Simulation summary

crystal & space group & case & functional & surface formation energy [J/m2] \\
\hline
IrRu$_{3}$Y$_{2}$ & R-3m, no. 166 & (01-15)-oriented surface & r2SCAN & 2.0 \\
orthorhombic SrSnO3 & Pnma & (120) surface & r2SCAN & 1.5 \\